## an O vacancy near the interface of amorphous Hf0.5Zr0.5O2 on amorphous SiO2, 5.6 Å into the amorphous Hf0.5Zr0.5O2 from interface 1, at a site bonded to 3 Zr
r2SCAN results
remark: one site in one model; the glass itself may hold the carrier; not converged with the cell's size; the same calculation in HSE06 missed its lab check
trap energy ET − EV for the 0/-1 transition, with respect to the a-Hf₀.₅Zr₀.₅O₂ valence band: 3.76 eV
trap energy ET − EV for the -1/-2 transition, with respect to the a-Hf₀.₅Zr₀.₅O₂ valence band: 3.98 eV